Simulation summary

HSE12s predicts that Ca2MnSe3 (Cmcm) (spins ferromagnetic) has a computed band-gap energy of 2.3 eV.

SevenNet-0 (machine-learned potential) predicts that Pd2Ni2Fe7Cu3 (P4mm) has a G_H of 50.58 GPa, an E_VRH of 138.1 GPa, a C11 of 318.9 GPa, a C12 of 76.57 GPa, a C13 of 119.8 GPa and a C33 of 263.9 GPa.

PET-MAD-S 1.6 (machine-learned potential) gives Cd2Zr3O8 (C2/m) (+1% biaxial strain in the (010) plane) a volume per atom of 14 Å³/atom.

GGA-PBEsol predicts that Nb3VAu2 (C2/m) has a volume per atom of 16 Å³/atom.